Calculated properties

monoclinic ZrO2 (P21/c), Nb on Zr's site next to interstitial F, charge +1, spin 1/2, about C1 symmetry, nucleus: Zr with 7 O at 2.07 to 2.26 Å, 2.2 Å from the atom with the most spin | PBEsol on HSE06 geometries (remark: a lower, rearranged state exists) | quadrupole coupling eQVzz/h of ⁹¹Zr: -35.0 MHz | net spin on the atom (in its Voronoi cell): -0.013 electrons